Computed values

r²SCAN predicts that SnNiTe in Pmn2_1 has a formation energy of -0.2 eV atom⁻¹.

r²SCAN+rVV10 predicts that La2IBr2 in C2/m has a μ_0M of 0.009 T and a spin polarization at the Fermi level of 10 %.

r²SCAN+U gives Fe5Ge3O12 in Fdd2 a largest sphere-integrated spin magnetic moment of 3.97 Bohr magnetons, an average spin splitting within 1 eV below the valence band maximum of 0.005 eV, a mean spin-splitting energy over the first 1 eV of the unoccupied bands of 0.030 eV and a total energy of the lowest non-AM ordering minus that of the lowest AM ordering of 0.3 meV per magnetic atom.

r²SCAN gives Ta2LaO6 in C2/m a shear modulus G of 64.7 GPa, a Young's modulus E of 168 GPa, a Poisson's coefficient ν of 0.30, a mass per unit volume of 7.74 g/cc, a bulk modulus −V(∂P/∂V) of 131 GPa and an A_U of 2.4.

r²SCAN gives Pd3Ca2P3 in Immm a bare plasma frequency ω_pl of 3.10 eV, an RMS Fermi velocity of 5.18 ×10⁵ m/s, a product of resistivity and mean free path of 27.8 ×10⁻¹⁶ Ω m², a lowest plasma frequency ω_p of 1.89 eV, a max. plasma freq. of 3.63 eV and a ρλ product along the best axis of 20.4 ×10⁻¹⁶ Ω m².

r²SCAN+rVV10 shifted to the HSE06 gap predicts that FeCu2GeTe4 in I-42m has a n(E ⊥ c) at 589 nm of 3.47 and a refractive index at 589 nm for light polarized along c of 3.64.

r²SCAN gives PbLi2RbF5 in P4/mmm a Rb 4p electron count per atom (filled states) of 5.9, a Rb 4p-band center vs. VBM (occupied states) of -8.07 eV, a Pb 6s electron count per atom (filled states) of 1.9, a Pb 6s-band center vs. VBM (occupied states) of -4.40 eV, a Pb 6p electron count per atom (filled states) of 0.7 and a Pb 6p-band center vs. VBM (occupied states) of -3.34 eV.

r²SCAN predicts that In8IrY2 in P4/mmm has a PDOS(E_F) of yttrium 4d orbitals per eV per atom of Y of 0.46, a PDOS(E_F) of iridium 5d orbitals per eV per atom of Ir of 0.38, a PDOS(E_F) of indium 5s orbitals per eV per atom of In of 0.083 and a PDOS(E_F) of indium 5p orbitals per eV per atom of In of 0.23.

r²SCAN predicts that MgAg4F7 in C2/m has a bare plasma frequency ω_pl of 1.33 eV, an RMS Fermi velocity of 1.62 ×10⁵ m/s, a product of resistivity and mean free path of 52.3 ×10⁻¹⁶ Ω m², a lowest plasma frequency ω_p of 0.19 eV, a max. plasma freq. of 1.94 eV and a ρλ product along the best axis of 28.4 ×10⁻¹⁶ Ω m².

r²SCAN predicts that GaAu2RhBa8 in Cmmm has a Ga 4s electron count per atom (filled states) of 1.8, a centre of gravity of the occupied Ga 4s states with respect to the Fermi energy of -5.59 eV, a Ga 4p electron count per atom (filled states) of 3.2 and a centre of gravity of the occupied Ga 4p states with respect to the Fermi energy of -0.80 eV.

r²SCAN gives YSc2 in R-3m a V/N of 28 Å3/atom.

r²SCAN gives Sn2AuFe in P-3m1 an Im ε_inter at ħω = 0.5 eV of 72, an Im ε_inter at ħω = 0.75 eV of 49, an Im ε_inter at ħω = 1 eV of 37, an Im ε_inter at ħω = 1.25 eV of 37, an Im ε_inter at ħω = 1.5 eV of 33 and an Im ε_inter at ħω = 2 eV of 26.

r²SCAN+rVV10 predicts that K2TeI4Cl2 in C2/m has a calculated smallest same-k valence-to-conduction gap with SOC of 1.75 eV.

r²SCAN predicts that the 193Ir Mössbauer spectrum of CrTiIrO6 in P42nm has an Ir isomer shift relative to Ir metal of -0.41 mm/s.

r²SCAN predicts that Pd8Ni2Mg in P-1 has a formation energy of -0.2 eV atom⁻¹.

r²SCAN gives RhLa2N3 in Immm a PDOS(E_F) of lanthanum 5d orbitals per eV per atom of La of 0.073, a PDOS(E_F) of lanthanum 4f orbitals per eV per atom of La of 0.060, a PDOS(E_F) of rhodium 4d orbitals per eV per atom of Rh of 0.59 and a PDOS(E_F) of nitrogen 2p orbitals per eV per atom of N of 0.40.

r²SCAN+rVV10 gives BiPd6Ba2Te in C2/m a PDOS(E_F) of barium 5d orbitals per eV per atom of Ba of 0.28, a PDOS(E_F) of palladium 4d orbitals per eV per atom of Pd of 0.26, a PDOS(E_F) of bismuth 6s orbitals per eV per atom of Bi of 0.039, a PDOS(E_F) of bismuth 6p orbitals per eV per atom of Bi of 0.54, a PDOS(E_F) of tellurium 5s orbitals per eV per atom of Te of 0.045 and a PDOS(E_F) of tellurium 5p orbitals per eV per atom of Te of 0.25.

r²SCAN predicts that ZnSrSi in P6_3/mmc has a wavelength at the reflectance minimum of 440 nm and a reflectance at the dip of 29 %.

r²SCAN predicts that potassium metazirconate in Pnma has an elastic tensor component C11 of 147 GPa, an elastic tensor component C12 of 14.4 GPa, an elastic tensor component C13 of 33.2 GPa, an elastic tensor component C22 of 88.8 GPa, an elastic tensor component C23 of 36.0 GPa and an elastic tensor component C33 of 63.2 GPa.

HSE06 gives InLiRb2F6 in Fm-3m a calculated minimum direct energy gap of 7.85 eV and a calculated band gap in the presence of spin-orbit coupling of 7.83 eV.

r²SCAN gives AuPd9Sb2 in P4/mmm a d_NN(Pd–Sb) of 2.74 Å, a nearest-neighbour spacing d(Pd–Pd) of 2.80 Å and a d_NN(Pd–Au) of 2.83 Å.

r²SCAN predicts that ScIn2F6 in P-1 has an ε_1 at 633 nm of 0.88 and an imaginary part of the relative permittivity at 633 nm of 0.11.

r²SCAN predicts that Mo4WSc in C2/m has a V/N of 16 Å3/atom.

r²SCAN gives Ir6MnV in P4/mmm a V/N of 14 Å3/atom.